DFT results

## h-BN in P63/mmc, -1% uniaxial strain along [11-20]
GW (G₀W₀@PBEsol) results
computed band gap: 5.12 eV
expt.: unstrained BN (hexagonal, P63/mmc): band gap = 6.4 eV (approximate)

## WTiO4 in Pmmm, +3% biaxial strain in the (100) plane, other dimensions held
vdW-DF2 results
computed band gap: 0.00 eV

## Y2ZnSe4 in Fd-3m
DFT-LDA results
computed band gap: 0.00 eV

## orthorhombic O6Pb2TiZr in Imm2, no. 44, +1.5% shear strain between [010] and [001]
HSEsol results
computed band gap: 3.89 eV

## CdHgZn2S4 in P3m1, at 8 GPa
r2SCAN+D3(BJ) results
computed band gap: 1.29 eV

## tetragonal HfO8TiZr2 in I-42m, no. 121, -0.75% biaxial strain in the (110) plane
revTPSS results
computed band gap: 3.50 eV

## ReSe10Sn2Ti2, isolated sheet
GGA-PBE results
computed band gap: 0.00 eV

## trigonal AlGaN2 in P3m1, no. 156
GW (G₀W₀@PBE) results
computed band gap: 3.89 eV

## hexagonal B2NP in P-6m2, no. 187
PBE+D3(BJ) results
computed band gap: 0.45 eV

## trigonal Ga4S2SeTe in P3m1, no. 156, +1.5% biaxial strain in the (0001) plane
HSE06@PBE results
computed band gap: 0.86 eV

## trigonal CNTa2 in P3m1, no. 156, -3% biaxial strain in the (0001) plane, other dimensions held
r²SCAN results
computed band gap: 0.00 eV

## B4N3P in Cm
GW (G₀W₀@PBE) results
computed band gap: 2.29 eV

## tetragonal MoOS in P4/nmm, no. 129, on the lattice of ZrOS
HSE06+D3(BJ) results
computed band gap: 0.00 eV

## HfGeTi2O8 in Pmm2, -3% biaxial strain in the (001) plane, other dimensions held
rVV10 results
computed band gap: 2.33 eV

## GeSi2 in P-3m1, -1.2% uniaxial strain along [1-100]
GGA-PBEsol results
remark: doubtful: the k-points may have missed a band edge, or a crossing of bands
computed band gap: 0.31 eV

## orthorhombic Br2CaIK in Pmma, no. 51
GGA-PBE results
computed band gap: 3.34 eV

## monoclinic CO6Sn2 in C2, no. 5
GW (G₀W₀@PBE) results
computed band gap: 3.62 eV

## rhombohedral Al2B3N5 in R3m, no. 160
GGA-PBE results
computed band gap: 2.70 eV

## Pb2SnTiO6 in P4mm, -2% biaxial strain in the (001) plane
GGA-PBE results
computed band gap: 2.16 eV

## SnSeTe in P63mc, at 1 GPa
LAK results
computed band gap: 0.00 eV

## cubic LiLu4S8Sc in F-43m, no. 216
LAK results
computed band gap: 2.70 eV

## rhombohedral AlLi2SbZn2 in R3m, no. 160, -1% uniaxial strain along [0001]
DFT-LDA results
computed band gap: 0.00 eV

## orthorhombic AgMn3Ni2P3 in Amm2, no. 38
DFT-LDA results
computed band gap: 0.00 eV

## orthorhombic As3Ga3InP in Pmm2, no. 25
GGA-PBE results
computed band gap: 0.17 eV

## LiAg3Cl4 in C2/m, +3% biaxial strain in the (001) plane
HSE06@PBE results
computed band gap: 2.80 eV

## trigonal Mo4S4SeTe3 in P3m1, no. 156, +1% biaxial strain in the (0001) plane, other dimensions held
DFT-LDA results
computed band gap: 0.00 eV

## Zn2SeTe in P3m1, at 4 GPa
HSE06@PBE results
computed band gap: 1.50 eV
expt.: ZnSe0.5Te0.5 (alloy, F-43m) at ambient pressure: band gap = 2.12 eV

## FeMn2CSi in P4/mmm
TPSS results
computed band gap: 0.00 eV

## monoclinic HfO7SiY2 in Cm, no. 8
HSEsol results
computed band gap: 6.17 eV

## monoclinic Pt2SSe3 in Pm, no. 6
vdW-DF-cx results
computed band gap: 0.00 eV

## wurtzite AlN in P63mc, +1.6% biaxial strain in the (10-10) plane
DFT-LDA results
computed band gap: 4.36 eV
expt.: unstrained AlN (adamantine, P63mc): band gap = 6.2 eV (300 K)

## tetragonal Li2NPPb in P4/mmm, no. 123, on the lattice of Li2PbNAs
PBE+D3(BJ) results
computed band gap: 0.00 eV